Calculated properties

PBE0-D3(BJ)/SMD//B3LYP-D4 run on aqueous oxidation of the Si-Si bond of SiF-Si across the dimer of a nine-atom cage cut from Si(100) and capped with H (a cluster model of silicon) by HO2⁻, explicit solvation by 3 extra waters, 1 molar etchant, oxidation in more than one elementary step (remark: this method missed its lab check) finished: Gibbs free energy of the product complex relative to the separated reactants at 25 °C = -506.4 kJ/mol
ωB97M-V/SMD//B3LYP-D4 run on Si-Si bond-breaking attack of OH⁻(aq) on the SiH₂(OH)-SiF₃ cluster model of silicon, associative pathway, 3 additional explicit waters, etchant concentration 1 mol/L (remark: this method missed its lab check) finished: Gibbs free energy of the product complex relative to the separated reactants at 25 °C = -115.9 kJ/mol
ωB97M-V/C-PCM//B3LYP-D4 run on aqueous cleavage of the Si-O bond of Si(OPO(OH)2)(OSiH3)2-OSiH3 (a cluster model of SiO2) by HF with H3O⁺, extra explicit H2O: 3, etchant: 1 mol/L, preassociated, mechanism: associative (remark: this method missed its lab check) finished: Gibbs free energy of the product complex relative to the separated reactants at 25 °C = 0.5 kJ/mol
PBE0-D3(BJ)/SMD//B3LYP-D4 run on the aqueous cleavage of the Si-N bond of Si(NH2)2-NH in the ring Si(NH2)2NH(SiH2NH)3 (a cluster model of silicon nitride) by HF, 3 further explicit waters, etchant at 1 mol/L, associative path (remark: this method missed its lab check) finished: Gibbs free energy of the product complex relative to the separated reactants at 25 °C = -65.7 kJ/mol
DLPNO-CCSD(T)/CBS//B3LYP-D4 plus ωB97M-V/SMD solvation run on the aqueous cleavage of the Si-Si bond of Si(SiH3)(CH3)(OH)-SiH3 (a cluster model of silicon with carbon) by F⁻, 3 further explicit waters, etchant at 1 mol/L, associative path (remark: this method missed its lab check) finished: Gibbs free energy of the product complex relative to the separated reactants at 25 °C = -62.2 kJ/mol
PBE0-D3(BJ)/SMD//B3LYP-D4 run on attack of H₃PO₄ on Si(OH)₃-OAl(OH)₂(H₂O) (a cluster representing aluminum silicate) that breaks the Si–O bond in water, associative pathway, 3 additional explicit waters, etchant concentration 1 mol/L (remark: this method missed its lab check; includes the metal's uptake of water; the metal may hold too few waters; forms with a further bridge, which can be much lower, were left out) finished: Gibbs free energy of the product complex relative to the separated reactants at 25 °C = -19.7 kJ/mol
ωB97M-V/C-PCM//B3LYP-D4 run on Si-O hydrolysis aided by H₂PO₄⁻ (aqueous, SiO₂ modeled as the cluster Si(OSiH₃)₂(OH)-OSiH₃), associative pathway, 3 additional explicit waters, etchant concentration 1 mol/L (remark: this method missed its lab check) finished: Gibbs free energy of the product complex relative to the separated reactants at 25 °C = 31.5 kJ/mol
LC-ωPBE-D3(BJ)/SMD//B3LYP-D4 run on Si–Si bond cleavage by water in the Si cluster model Si(OH)₃-SiH₃ in the aqueous phase, in neat water with 3 additional explicit waters, associative route (remark: this method missed its lab check) finished: Gibbs free energy of the product complex relative to the separated reactants at 25 °C = -89.6 kJ/mol
DLPNO-CCSD(T)/CBS//B3LYP-D4 plus ωB97M-V/SMD solvation run on hydrolytic Si–N scission by liquid H2O in a Si(NH₂)₂F-NHSiH₃ cluster representing silicon nitride, 1 further explicit water, in pure water, associative path (remark: this method missed its lab check) finished: Gibbs free energy of the product complex relative to the separated reactants at 25 °C = -50.8 kJ/mol
r2SCAN-D4/SMD//B3LYP-D4 run on the aqueous cleavage of the Sn-O bond of Sn(OH)3-OIn(OH)2(H2O) (a cluster model of an oxide of In, Ga, Zn or Sn, such as IGZO or ITO) by HF2⁻, 3 further explicit waters, etchant at 1 mol/L, a path on which the metal first binds the new group (remark: this method missed its lab check; includes the metal's uptake of water; the metal may hold too few waters; forms with a further bridge, which can be much lower, were left out) finished: Gibbs free energy of the product complex relative to the separated reactants at 25 °C = -113.4 kJ/mol
r2SCAN-D4/SMD//B3LYP-D4 run on reaction Si(OH)₃-SiH₃ + HF (Si-Si cleavage, aqueous, Si cluster model), associative pathway, 4 additional explicit waters, etchant concentration 1 mol/L (remark: this method missed its lab check) finished: Gibbs free energy of the product complex relative to the separated reactants at 25 °C = -111.5 kJ/mol
PBE0-D3(BJ)/SMD//B3LYP-D4 run on aqueous Ge-Si scission with F⁻ as the etching species (Ge(OH)₃-SiH₃ cluster for SiGe), associative pathway, 3 additional explicit waters, etchant concentration 1 mol/L (remark: this method missed its lab check) finished: Gibbs free energy of the product complex relative to the separated reactants at 25 °C = 12.8 kJ/mol
ωB97M-V/SMD//B3LYP-D4 run on Si-Si bond-breaking attack of HF₂⁻(aq) on the SiH₂(OH)-Si(SiH₃)₃ cluster model of silicon, associative pathway, 3 additional explicit waters, etchant concentration 1 mol/L (remark: this method missed its lab check) finished: Gibbs free energy of the product complex relative to the separated reactants at 25 °C = -98.9 kJ/mol
LC-ωPBE-D3(BJ)/SMD//B3LYP-D4 run on aqueous HF/acetic acid etch step that breaks the Si-O bond of the SiO₂ model cluster SiF₃-OSiH₃, extra explicit H2O: 3, etchant: 1 mol/L, preassociated, mechanism: associative (remark: this method missed its lab check) finished: Gibbs free energy of the product complex relative to the separated reactants at 25 °C = 5.2 kJ/mol
ωB97M-V/SMD//B3LYP-D4 run on rupture of the Si–N bond of Si(OH)₃-N(SiH₃)₂ (a molecular model of silicon nitride) by the HF₂⁻ anion together with the NH₄⁺ cation in water, extra explicit H2O: 3, etchant: 1 mol/L, preassociated, mechanism: associative (remark: this method missed its lab check) finished: Gibbs free energy of the product complex relative to the separated reactants at 25 °C = -17.1 kJ/mol
DLPNO-CCSD(T)/CBS//B3LYP-D4 plus ωB97M-V/SMD solvation run on aqueous-phase scission of the silicon–oxygen bond in Si(OSiH₃)₃-OH (a molecular model for SiO₂) by HF, associative pathway, 3 additional explicit waters, etchant concentration 1 mol/L (remark: this method missed its lab check) finished: Gibbs free energy of the product complex relative to the separated reactants at 25 °C = 13.6 kJ/mol
ωB97M-V/C-PCM//B3LYP-D4 run on aqueous cleavage of the P-O bond of PO(OH)2-OSi(OH)3 (a cluster model of phosphosilicate glass) by HF with H3O⁺, extra explicit H2O: 3, etchant: 1 mol/L, preassociated, mechanism: associative (remark: this method missed its lab check) finished: Gibbs free energy of the product complex relative to the separated reactants at 25 °C = 12.7 kJ/mol
ωB97M-V/SMD//B3LYP-D4 run on Ge-Ge bond cleavage in GeHF₂-GeH₃ (a cluster model of germanium) by HF₂⁻ in aqueous solution, associative pathway, 3 additional explicit waters, etchant concentration 1 mol/L (remark: this method missed its lab check) finished: Gibbs free energy of the product complex relative to the separated reactants at 25 °C = -3.8 kJ/mol
PBE0-D3(BJ)/SMD//B3LYP-D4 run on the aqueous cleavage of the Ti-O bond of Ti(OH)2F-OTi(OH)3 (a cluster model of TiO2) by HF2⁻, 3 further explicit waters, etchant at 1 mol/L, a path on which the metal first binds the new group (remark: this method missed its lab check; includes the metal's uptake of water; the metal may hold too few waters; forms with a further bridge, which can be much lower, were left out) finished: Gibbs free energy of the product complex relative to the separated reactants at 25 °C = -40.5 kJ/mol
PBE0-D3(BJ)/SMD//B3LYP-D4 run on the aqueous cleavage of the Si-O bond of Si(OH)3-OAl(OH)3⁻ (a cluster model of a silicate of Al) by H3PO4, 3 further explicit waters, etchant at 1 mol/L, associative path (remark: this method missed its lab check; includes the metal's uptake of water; the metal may hold too few waters; forms with a further bridge, which can be much lower, were left out) finished: Gibbs free energy of the product complex relative to the separated reactants at 25 °C = -15.5 kJ/mol
LC-ωPBE-D3(BJ)/SMD//B3LYP-D4 run on the aqueous cleavage of the Si-Ge bond of SiH2(OH)-GeH3 (a cluster model of SiGe) by HF2⁻, 3 further explicit waters, etchant at 1 mol/L, associative path (remark: this method missed its lab check) finished: Gibbs free energy of the product complex relative to the separated reactants at 25 °C = -81.8 kJ/mol
ωB97M-V/C-PCM//B3LYP-D4 run on hydrolytic scission of the Si–N linkage of Si(OH)₃-NHSiH₃, a molecular model of silicon nitride, facilitated by 1,2-diaminoethane in aqueous medium, associative pathway, 3 additional explicit waters, etchant concentration 1 mol/L (remark: this method missed its lab check) finished: Gibbs free energy of the product complex relative to the separated reactants at 25 °C = -9.1 kJ/mol
ωB97M-V/C-PCM//B3LYP-D4 run on the aqueous cleavage of the Si-N bond of Si(NH2)3-N(SiH3)2 (a cluster model of silicon nitride) by water (helped by ethylenediamine), 3 further explicit waters, etchant at 1 mol/L, associative path (remark: this method missed its lab check) finished: Gibbs free energy of the product complex relative to the separated reactants at 25 °C = -3.3 kJ/mol
r2SCAN-D4/SMD//B3LYP-D4 run on the aqueous cleavage of the Si-N bond of Si(OH)2-NH in the ring Si(OH)2NH(SiH2NH)3 (a cluster model of silicon nitride) by HF2⁻, 3 further explicit waters, etchant at 1 mol/L, associative path (remark: this method missed its lab check) finished: Gibbs free energy of the product complex relative to the separated reactants at 25 °C = -36.6 kJ/mol
ωB97M-V/C-PCM//B3LYP-D4 run on the aqueous cleavage of the Si-Sn bond of Si(OH)3-SnH3 (a cluster model of SiGeSn) by OH⁻, 3 further explicit waters, etchant at 1 mol/L, associative path (remark: this method missed its lab check) finished: Gibbs free energy of the product complex relative to the separated reactants at 25 °C = -95.3 kJ/mol
ωB97M-V/SMD//B3LYP-D4 run on the aqueous cleavage of the Si-N bond of Si(NH2)3-NHSiH3 (a cluster model of silicon nitride) by H3PO4 with H3O⁺, 3 further explicit waters, etchant at 1 mol/L, its parts already together, associative path (remark: this method missed its lab check) finished: Gibbs free energy of the product complex relative to the separated reactants at 25 °C = -127.9 kJ/mol
DLPNO-CCSD(T)/CBS//B3LYP-D4 plus ωB97M-V/SMD solvation run on aqueous cleavage of the Ge-Ge bond of GeH3-GeH3 (a cluster model of germanium) by HF, 1 M etchant, +3 explicit H2O, direct reaction, no adduct formed (remark: this method missed its lab check; a structure keeps a stray imaginary mode) finished: Gibbs free energy of the product complex relative to the separated reactants at 25 °C = 37.2 kJ/mol
PBE0-D3(BJ)/SMD//B3LYP-D4 run on aqueous cleavage of the Si-Si bond of Si(SiH3)(CH3)(OH)-SiH3 (a cluster model of silicon with carbon) by HF2⁻, associative pathway, 3 additional explicit waters, etchant concentration 1 mol/L (remark: this method missed its lab check) finished: Gibbs free energy of the product complex relative to the separated reactants at 25 °C = -76.2 kJ/mol
ωB97M-V/SMD//B3LYP-D4 run on aqueous Si-N acid hydrolysis of Si(NHSiH₃)₂(NH₂)-NH₂ (SiN cluster model) with H₃O⁺, associative pathway, 3 additional explicit waters, etchant concentration 1 mol/L (remark: this method missed its lab check) finished: Gibbs free energy of the product complex relative to the separated reactants at 25 °C = -91.1 kJ/mol
ωB97M-V/SMD//B3LYP-D4 run on aqueous cleavage of the Si-Si bond of SiH2-SiH2 in the ring SiH2(SiH2)4 (a cluster model of amorphous silicon) by F⁻, associative pathway, 3 additional explicit waters, etchant concentration 1 mol/L (remark: this method missed its lab check) finished: Gibbs free energy of the product complex relative to the separated reactants at 25 °C = -40.6 kJ/mol
ωB97M-V/SMD//B3LYP-D4 run on the aqueous cleavage of the Si-C bond of SiF3-CH2SiH3 (a cluster model of SiC or SiCO) by water, 3 further explicit waters, in pure water, associative path (remark: this method missed its lab check) finished: Gibbs free energy of the product complex relative to the separated reactants at 25 °C = -50.7 kJ/mol
PBE0-D3(BJ)/SMD//B3LYP-D4 run on F⁻-induced scission of the Ge-H bond of Ge(GeH₃)(OH)₂-H (a Ge model cluster) in water, associative pathway, 3 additional explicit waters, etchant concentration 1 mol/L (remark: this method missed its lab check) finished: Gibbs free energy of the product complex relative to the separated reactants at 25 °C = 21.9 kJ/mol